DFT results

- non-crystalline InGaZnO4 formed by cooling at 3 kelvin per picosecond, O atom (bonded to 1 In, 1 Ga and 1 Zn; 3.30 Å from the defect) at an O vacancy holding one H (charge -1; as H on metal; the missing O was bonded to 2 In, 1 Ga and 1 Zn; nearest metals In at 1.3 Å, In at 2.1 Å, Ga at 2.3 Å, Zn at 2.7 Å and Ga at 3.4 Å): LAK on r²SCAN geometries (remark: such values missed their lab check; a learned potential made the glass; metals trap two of the electrons, and in HSE06 such forms are almost never as stable as charge +1) oxygen-17 quadrupolar coupling C_Q 4.11 MHz